Calculated properties

Bi₄Se₅S [C2/m, No. 12], temperature: 300 by PET-MAD, anharmonic (SCPH), static frequency at 300 K, on a structure that the potential relaxed and DFT didn't => static frequency of the lowest Γ-point optical phonon at room temperature from SCPH with a machine-learned potential 22 cm^-1